Computed values

compound	symmetry	system	theory	remark	result
H at the Σ19(331)[1-10] STGB in fcc Cu	-	A = 1.11 nm² per solute	r²SCAN	this method missed its lab check	E_seg at the most stable segregation site, relative to an interstitial site in bulk Cu (negative if bound) -0.26 eV
bare Pt(111)	-	ordered monolayer of the phosphonic acid C4H11O3P (R-PO(OH)2 → RPO3H* + ½ H2, R = butyl)	r2SCAN+rVV10 on rev-vdW-DF2 geometries	this kind of calculation missed its lab check; at one density or more, includes a rearrangement of the surface	surface density that minimises the energy per adsorbed molecule (3.75, 4.28 and 5 compared) 3.75 molecules/nm²
a free-standing (100) film of 6 cation layers cut from antipolar orthorhombic (Pbca) HfO2	-	indexed on a 10.0 × 5.2 × 5.0 Å cell, with 3 H2O taken up on each face per 26 Å² cell	HSE06 on r2SCAN+rVV10 geometries	the same calculation in r2SCAN+rVV10 missed its lab check; the bare film is only metastable	E_ads per H2O on the clean slab (negative if exothermic) -1.227 eV
As2Se3	C2/m	K substitutional on As (KAs), 4i Wyckoff site, 3 Se neighbours, mean distance 2.47 Å	r2SCAN+rVV10	-	nearest-neighbour K–Se distance, charge state 0 3.07 Å; off-center displacement of K (charge state 0) 0.54 Å; nearest-neighbour K–Se distance, charge state -2 3.10 Å; off-center displacement of K (charge state -2) 0.77 Å
Mo3Al	Pm-3n	Ca diffusing by the vacancy mechanism, replacing molybdenum, with a molybdenum-site vacancy as its partner	optB86b-vdW on r2SCAN geometries	not checked against measurements	binding energy of the solute–vacancy pair (positive values mean binding) 1.69 eV
amorphous In-Ga-Zn oxide (In:Ga:Zn = 2:1:1)	-	O atom (bonded to 3 In and 1 Zn; 2.07 Å from the defect) at interstitial H (charge -1; as a hydroxyl; nearest metals Ga at 2.2 Å, Zn at 2.3 Å, In at 2.4 Å, In at 3.0 Å and In at 3.0 Å)	r²SCAN	not checked against measurements; a learned potential made the glass; it may ionize in a larger cell; metals trap two of the electrons, and in HSE06 such forms are almost never as stable as charge +1; without the cell's charged background, about 0.2 eV higher per unit of positive charge; with the core hole its sign may differ	initial-state O 1s core-level binding energy shift relative to the O average in the defect-free film -0.22 eV; defect-induced initial-state shift in the O 1s binding energy of the same atom 0.16 eV
clean AlN(10-10) surface	-	ordered monolayer of the thiol C7H8S (R-SH → RS* + H*, R = benzyl, H* on a surface anion), 2.59 molecules per square nanometre, with 2 in the computational cell	rev-vdW-DF2	this kind of calculation missed its lab check	monolayer thickness (top atom of the uncoated surface to top atom of the molecules, excluding H) 4.5 Å
zinc blende GaP	F-43m	O–N complex (OP–NP), q = +1, point group Cs	RPBE at r2SCAN's lattice	-	d_min(N–Ga) at the defect (64-atom host supercell, 1 k-point) 1.974 Å; average distance between the defect O and its 3 neighbouring Ga atoms in a supercell of 64 lattice sites sampled at a single k-point 2.042 Å
gas-phase ligand exchange between Pt(CH3)Cl(CO)2 and Al(CH3)3 to form Pt(CH3)2(CO)2 and Al(CH3)2Cl	-	-	PBE0-D3(BJ)//ωB97X-D3(BJ)	not checked against measurements	enthalpy barrier at 298 K with respect to the free reactants on the singlet potential energy surface -22.9 kJ/mol
Ge-I	-	S–Al complex (SGe–AlGe), spin magnetic moments of 0 and 1 μB in charge states +1 and 0, respectively	DD-r2SCAN	depends on the cell's size; from an extrapolated curve; such barriers missed their lab check, and real ones can be far lower	height of the crossing point above the initial-state minimum in the configuration coordinate diagram, electron capture at q = +1 0.45 eV
amorphous 2:1:3 indium-gallium-zinc oxide	-	O atom (neighbours Zn at 1.90 Å (which has 4 O), In at 2.08 Å (5 O), In at 2.15 Å (6 O), In at 2.28 Å (6 O)), sample 3, generated by quenching, no defect introduced	LAK ΔSCF on r2SCAN geometries	not checked against measurements; a learned potential made the glass	oxygen 1s core-level binding energy minus its mean value in the film without defects -0.06 eV
the gas-phase ligand exchange YCl3 + Zn(C2H5)2 → Y(C2H5)Cl2 + Zn(C2H5)Cl	-	-	ωB97X-D3(BJ)	-	reacting Y-Cl bond length in reactant 1 2.43 Å; Mayer's bond order for the reacting yttrium-chlorine bond in the first-listed reactant 1.02; Hirshfeld atomic charge on yttrium in reactant 1 0.87 e; reacting Zn-C bond distance in reactant 2 1.96 Å; Mayer bond order of the reacting Zn-C bond in the second reactant 0.97; q_Hirshfeld(Zn) in reactant 2 0.48 e